First-principles data

r2SCAN+rVV10 predicts that C13H10Cl2O3S (space group P-1) has a mean electron effective mass of 7.50 electron masses.
r2SCAN predicts that OsLi₃H₇ (space group Cm, no. 8) has a mean electron effective mass of 1.60 electron masses.
r2SCAN+U predicts that MnKHP₃O₁₀ (space group C2/c, no. 15) has a mean electron effective mass of 0.94 electron masses.
r2SCAN+rVV10 gives UBaCs₂Se₄ (space group P2/m, no. 10) a mean electron effective mass of 2.80 electron masses.